Simulation summary

clean Ru(0001) surface, reaction [C6H15O3Si]* + HfI4 → I* + [C6H15O3Si]HfI3* at a full inhibitor layer of trimethoxy(propyl)silane (bound by Si(nPr)(OMe)3 → SiC6H15O3* + ½ H2; 1.9 per nm²), 1.57 nm² cell, gas at 10 Pa
functional: transition-state theory on r2SCAN+rVV10
remark: not checked against measurements; from a constrained structure, not a true saddle; the top may be a constrained point on the way into the layer; with estimated vibrations
log10 of the pre-exponential factor for the reaction from the adsorbed state in s⁻¹ at 250 °C: 13.0
log10 k_fwd (k_fwd in s⁻¹, adsorbed reactant) at 250 °C: 11.9

amorphous SiO2 with 4.1 OH per nm², reaction O-H* + Si2Cl6 → O-Si(SiCl3)Cl2* + HCl at a full inhibitor layer of (dimethylamino)trimethylsilane (bound by SiMe3(NMe2) + H* → SiC3H9* + C2H7N; 2.8 per nm²), 1.45 nm² cell, gas at 10 Pa
functional: transition-state theory on r2SCAN+rVV10
remark: not checked against measurements; one patch of a glass that a learned potential made; the slab has a lower form; with estimated vibrations
log10 of the pre-exponential factor for the reaction from the adsorbed state in s⁻¹ at 400 °C: 11.5
log10 k_fwd (k_fwd in s⁻¹, adsorbed reactant) at 400 °C: -6.5